We ran r²SCAN-D4//rev-vdW-DF2 on solid Fe(C11H16O2)(CO)3 (C11H16O2 has SMILES CC(C)(C)C(=O)OC1=CC=CCC1) (molecular crystal, space group P21/c, 4 formula units per primitive cell) (remark: the same calculation in rev-vdW-DF2 missed its lab check on differences between like compounds) and found that its vibrationless sublimation energy Δ_subE at 0 K is 102.3 kJ/mol, its molar enthalpy of sublimation at T = 298 K, taken as the electronic sublimation energy minus 2RT is 97.4 kJ/mol and its D4 dispersion correction to the static sublimation energy is 62.5 kJ/mol.

When the sublimation 1/3 Al3(C6H18PSi2)3H6(s) → AlC6H20PSi2(g) (C6H18PSi2 has SMILES C[Si](C)(C)[P-][Si](C)(C)C) (molecular crystal, space group P63) is calculated with r²SCAN-D4//rev-vdW-DF2 (remark: the same calculation in rev-vdW-DF2 missed its lab check on differences between like compounds), the vibrationless sublimation energy Δ_subE at 0 K is 180.0 kJ/mol and the molar enthalpy of sublimation at T = 298 K is 173.8 kJ/mol.

We ran rev-vdW-DF2 on solid Os(C5H4Br)(C5H5) (C5H4Br has SMILES Brc1ccc[cH-]1) (molecular crystal, space group P21/m, 2 formula units per primitive cell, hypothetical packing copied from the Ru analogue) (remark: this method missed its lab check on differences between like compounds; this functional's sublimation energies depend on the pseudopotentials) and found that its vibrationless sublimation energy Δ_subE at 0 K is 102.0 kJ/mol, its molar enthalpy of sublimation at T = 298 K is 96.5 kJ/mol, its static sublimation energy without molecular relaxation is 102.9 kJ/mol and its conformational energy change from the in-crystal to the relaxed gas-phase geometry is -0.9 kJ/mol.

When solid Zr(C12H24N3)2Cl2 (C12H24N3 has SMILES CC(C)N=C([N-]C(C)C)N1CCCCC1) (molecular crystal, space group P-1, 2 formula units per primitive cell, hypothetical packing copied from the Ti analogue) is calculated with r²SCAN-D4//rev-vdW-DF2 (remark: the same calculation in rev-vdW-DF2 missed its lab check on differences between like compounds), the vibrationless sublimation energy Δ_subE at 0 K is 158.5 kJ/mol, the molar enthalpy of sublimation at T = 298 K, taken as the electronic sublimation energy minus 2RT is 153.6 kJ/mol and the D4 dispersion correction to the static sublimation energy is 101.5 kJ/mol.